Computed values

When Ti2SnO6 in P-31m is calculated with DFT (r2SCAN), the shear modulus is 119.1 GPa and the Young's modulus is 303 GPa.

We ran optB86b-vdW on monoclinic titanium tritelluride in P2_1/m and found that its exfoliation energy is 28.8 meV/Å², its depth of a free layer's highest filled level below the vacuum's is 4.90 eV, its net moment of a free layer is 0 μB per nm², its theoretical excess of a free layer's band gap over the crystal's is 0.00 eV and its step in the vacuum level across a free layer is 0.00 eV.

We ran DFT (r2SCAN) on hexagonal Sm3FeAlS7 in P6_3 and found that its density is 4.92 g/cm³ and its energy above competing phases is 3 meV/atom.

We ran DFT (r2SCAN) on monoclinic Co3ZnB2 in C2/m and found that its magnetic moment is 0.00 μB per atom.